Calculated properties

monoclinic hafnium(IV) oxide, N_{O}-Vac_{O}, charge +3, on the O site with 3 Hf at 2.04 to 2.14 Å, atom: O with 1 N at 1.53 Å and 2 Hf at 2.06 to 2.17 Å, 1.5 Å from the defect | r2SCAN | ground-state partial charge on oxygen from Bader analysis: -0.93 e | defect-induced change in the Bader charge on oxygen: 0.36 e
α-Al2O3 in R-3c, As on Al's site, charge +2 | r2SCAN | mean QTAIM charge q(O) of 3 atoms 1.8 Å from the centre of the defect: -1.43 e | mean QTAIM charge q(O) of 3 atoms 1.9 Å from the centre of the defect: -1.48 e | Bader atomic charge at a single Al site (distance to defect centre: 2.7 Å): 2.50 e | mean QTAIM charge q(Al) of 3 atoms 2.9 Å from the centre of the defect: 2.51 e | mean QTAIM charge q(O) of 3 atoms 3.2 Å from the centre of the defect: -1.67 e | mean QTAIM charge q(Al) of 2 atoms 3.3 Å from the centre of the defect: 2.51 e